First-principles data

compound, space group, theory, result
Cu4As, I4/m, SOGGA11, computed band gap 0.00 eV
Zr2AgAl, I4/mmm, AM05, lowest Γ-point phonon frequency excluding acoustic modes (imaginary reported as negative) 122.1 1/cm
ordered VNbMo0.5W0.5P3, R3, RPA@r2SCAN, heat of formation -0.81 eV/atom
Pb6ZnS2Se5, R3m, DFT-LDA, average volume per atom 31.6 Å³ per atom